DFT results

AM05 gives MnFePtNi (Pmmm) an atomic volume of 12.0 Å³ per atom.
MS2 gives AgRu (P4/mmm) (remark: doubtful) an atomic volume of 15.2 Å³ per atom.